DFT results

With transition-state theory on optB88-vdW//r2SCAN+rVV10, we obtain for the reaction HfCp(NMe2)3 → Hf(C5H5)(NMe2)2* + NMe2* (HfCp(NMe2)3 = (cyclopentadienyl)tris(dimethylamido)hafnium) at a full inhibitor layer of butyl(dimethylamino)dimethylsilane (bound by SiMe2(nBu)(NMe2) → SiC8H20N* + ½ H2; 2.0 per nm²) on clean (110) facet of W (1.48 nm² supercell, gas pressure 10 Pa) (remark: not checked against measurements; from a constrained structure, not a true saddle; with estimated vibrations) a log10 of the rate constant of the reaction from the adsorbed state in s⁻¹ (250 °C) of -36.1.
With ωB97X-D3(BJ), we obtain for gaseous Hf(OEt)4⁻ (doublet, anion of: tetraethoxohafnium) (remark: the ion is at best metastable) a shortest Hf-O distance (center to ligand) of 2.002 Å, a longest Hf-O distance (center to ligand) of 2.030 Å, a smallest O-Hf-O angle of 88 degrees and a largest O-Hf-O angle of 172 degrees.
Calculations on a single Cu atom adsorbed on a pseudomorphic Co single layer on Cu(111) with DFT (PBEsol) (remark: the added element's arrangement is assumed) yield a distance to the nearest Co atom (at the easiest hop's saddle) of 2.29 Å, a height above the clean surface's outermost atom (at the easiest hop's saddle) of 1.77 Å, a Bader charge (at the easiest hop's saddle) of 0.02 e and a magnitude of its Hirshfeld spin moment (at the easiest hop's saddle) of 0.11 μB.
Calculations on the reaction Ir(CH2CHCH2)3* + H* → Ir(CH2CHCH2)2* + CH3CHCH2* on Ir(211) with r2SCAN+rVV10//rev-vdW-DF2 (remark: the same calculation in rev-vdW-DF2 missed its lab check; a much lower path may exist; only an estimate, as no saddle converged) yield an activation barrier from the separately adsorbed reactants of 1.93 eV.
With HSE06 hybrid DFT, we obtain for P on the Ga site ($\mathrm{P_{Ga}}$) in zinc-blende gallium phosphide (most favourable atomic arrangement for each defect charge) (remark: not checked against measurements) a relaxation volume (charge +1, Fermi level at the valence band top) of 0.1 Å³, a relaxation volume (charge +1, Fermi level at the conduction band bottom) of -3.1 Å³, a slope of the formation energy with tensile biaxial strain in the (001) plane (charge +1, Fermi level at the valence band top) of -1 meV/%, a slope of the formation energy with tensile strain under uniaxial stress along [110] (charge +1, Fermi level at the valence band top, minimum over orientations) of -31 meV/% and a slope of the formation energy with tensile strain under uniaxial stress along [110] (charge +1, Fermi level at the valence band top, maximum over orientations) of 31 meV/%.
With rev-vdW-DF2, we obtain for adsorbed NH$_{2}$NH on Ru(0001) with preadsorbed F at 9.8 atoms/nm² (periodic surface cell of 1.02 square nanometres) (remark: this method missed its lab check on clean surfaces) a formation energy (against NH3(g) and H2(g)) of -0.53 eV and a change in adsorption energy from the clean surface (positive if weaker) of -0.57 eV.
With r2SCAN+rVV10, we obtain for lanthanum-doped wurtzite Ga$_{0.75}$Sc$_{0.25}$N (12.5% of cation sites) (zero stress, single Ga$_{30}$Sc$_{12}$La$_{6}$N$_{48}$ SQS, homogeneous polarization switching via the nonpolar h-BN-like phase) (remark: not checked against measurements) a switching barrier of 232.0 meV per formula unit, an energy of the reversed state relative to the start, with the dopants left in place of 6.3 meV per formula unit and a spontaneous polarization (half the charge switched along c) of 108.5 μC/cm².
Calculations on HF$_{2}$⁻-induced splitting of Ge(GeH$_{3}$)(SiH$_{3}$)(OH)-SiH$_{3}$ (SiGe model cluster) at its Ge–Si bond under aqueous conditions (explicit solvation by 3 extra waters, 1 molar etchant, direct channel, not via an adduct) with r2SCAN-D4/SMD//B3LYP-D4 (remark: this method missed its lab check; rough, as its top isn't a saddle; ωB97M-V's barriers for Ge and SiGe are far above those from measured etch rates) yield a Gibbs energy barrier at 25 °C (largest rise from the reactants or any minimum reached first) of 142.2 kJ/mol and a log10 of the Eyring rate per bond in s⁻¹ (25 °C, 1 mol/L of etchant) of -12.1.
With HSE06 hybrid DFT, we obtain for Te incorporated on the O sublattice ($\mathrm{Te_{O}}$) in beta-gallium(III) oxide [No. 12] (oxygen site having 3 gallium neighbours, mean distance 1.91 Å, excess of spin-up over spin-down worth 0 μB at charge +2 and 1 μB at charge +1) (remark: a lower electronic state was found; one charge is never the lowest (negative U); one vibration describes it poorly; the host also self-traps holes; such values missed their lab check) an emission width at 0 K (hole capture at charge +1) of 0.41 eV.
With harmonic transition-state theory on optB88-vdW//rev-vdW-DF2, we obtain for surface scission of the Al–CH$_{3}$CH(CH$_{2}$)CH$_{3}$ bond, Al(CH$_{3}$CH(CH$_{2}$)CH$_{3}$)* → Al* + CH$_{3}$CH(CH$_{2}$)CH$_{3}$*, on RhAl(110) with mixed Al/Rh termination (remark: the same calculation in rev-vdW-DF2 missed its lab check on barriers) a log10 of the forward rate constant in s⁻¹ (200 °C) of -2.3, a log10 of the forward rate constant in s⁻¹ (300 °C) of 0.2, a log10 of the forward rate constant in s⁻¹ (400 °C) of 2.0 and a log10 of the backward rate constant in s⁻¹ (300 °C, per site at unit coverages) of 8.1.
With B2GP-PLYP-D3(BJ)//ωB97X-D3(BJ), we obtain for gaseous Rh(SiH3)(CO)2 (name: dicarbonyl(silyl)rhodium) (remark: not checked against measurements) a vertical ionization energy of 8.35 eV, an adiabatic ionization energy of 8.10 eV, a vertical electron affinity of 1.29 eV, an adiabatic electron affinity of 1.60 eV and an anion vertical detachment energy of 1.82 eV.
Calculations on the gas-phase reaction Hf(NHMe)(NMe2)3 → Hf(NMe2)3 + NHMe with ωB97M-V//PBE0-D3(BJ) (remark: not checked against measurements) yield a bond dissociation enthalpy at 298 K of 415.4 kJ/mol, a Gibbs energy of reaction at 298 K and 1 bar of 366 kJ/mol, a Gibbs energy of reaction at 500 K and 1 bar of 331 kJ/mol and a Gibbs energy of reaction at 700 K and 1 bar of 296 kJ/mol.